Simulation summary

Formula; Case; Functional; Remark; Initial-state O 1s core-level binding energy shift relative to the O average in the defect-free film [eV]
a-InGaZnO4 (cooling rate 3 K/ps); O atom (neighbours Ga at 1.83 Å (which has 5 O), In at 2.10 Å (6 O), In at 2.15 Å (5 O)), pristine, quenched model 7; r2SCAN; "not checked against measurements; a learned potential made the glass"; -0.61